1. Zr5In2C3H2 (P3m1): DFT (PBEsol) calculated energy gap 0.00 eV